Computed values

Ta2BaO6 (space group No. 162) by r²SCAN → ΔE_f -3.27 eV atom⁻¹
Ir2Mn5 (space group No. 12) by r²SCAN (remark: the magnetic order is undecided) → maximum atomic magnetic moment μ_max 3.69 μ_B, magnetization 0.00 T, abs(P(E_F)) 0.00 %
Hf3BN2 (space group No. 71) by PBEsol → mean atomic volume 12.1 Å3/atom
fergusonite NbHoO4 by r²SCAN → mean atomic volume 12.1 Å3/atom
BiCaBa (space group No. 139) by r2SCAN+rVV10 → shear modulus 21 GPa, tensile modulus 52 GPa
η2-AlCu(31-3) (space group No. 12) by r²SCAN (remark: on (31−3), next to Al and Cu) → E_FS(NH3 dissociation, adjacent fragments, r²SCAN) -1.19 eV
LaSF (space group No. 129) by r²SCAN → shear modulus 47 GPa, tensile modulus 122 GPa
La3ScO6 (space group R-3), interstitial Co by the study of a defect (r2SCAN, against HSE06's band edges) → defect formation enthalpy at mid-gap E_F under the growth conditions most favourable to the defect 2.13 eV, ΔE_f of the interstitial (E_F at mid-gap, μ of the pure element) 2.13 eV
Al2ZnGeN4 (space group No. 31) by DD-RSH-CAM with spin-orbit coupling → calculated bandgap 5.17 eV
InCd2Ba6 (space group No. 69) by LDA → compression modulus 17 GPa
Sn2Sb2Te4Se (space group No. 164) by the study of doping limits (r2SCAN+rVV10, against HSE06's band edges) → E_C − E_F at the n-type doping limit 0.389 eV, VBM-referenced Fermi energy at the hole-doping limit -0.36 eV
Cd3Te2S (space group Fdd2) by r2SCAN+rVV10 → net spin moment 0.00 μB/atom
luzonite Cu3AsS4(102) by r²SCAN → surface formation energy 0.35 J m⁻²
AlSc32N32 (space group No. 215), without spin polarization by r²SCAN → ΔE_f -2.07 eV atom⁻¹
Cu2SnTe3 (space group Imm2) by r2SCAN+rVV10 → shear modulus 23 GPa, tensile modulus 61 GPa
CuTi3N (space group No. 63), neutral vacancy on the nitrogen sublattice (V_N) by r²SCAN → vacancy-induced change in total magnetic moment 0.00 μ_B
C40 VSi2(0001), slab: large by the study of adsorption in BEEF-vdW (on RPBE's structures) → BEEF-vdW uncertainty in the adsorption energy of CH3 0.13 eV
Ga16Al15BAs32 (space group I-42m) by r2SCANh → net spin moment 0.00 μB/atom
ZrGe16Si15S48 (space group P1) by r2SCAN+rVV10 → mean atomic volume 23.5 Å3/atom
Zr4GaSe8 (space group No. 166), neutral vacancy on the gallium sublattice (V_Ga), Ga-rich by r2SCAN+rVV10 → E_form -0.34 eV
AlAsO3 (space group No. 148) by HSE06+D3 → net spin moment 0.00 μB/atom
CrCo5Ca24O36 (space group No. 147) by r2SCAN+U (remark: the magnetic order is undecided) → maximum atomic magnetic moment μ_max 1.66 μ_B, magnetization 0.04 T, energy gain of the FM state over the most stable alternative spin configuration 0.0 meV per magnetic atom
MgAg2SiS4 (space group No. 31) by r²SCAN → calculated smallest direct gap 2.16 eV
Pd7B3 (space group P63mc) by PBEsol → mass density 10.73 g/cc, energy above the convex hull of competing phases 12 meV atom⁻¹, D(E_F) 0.36 per eV per atom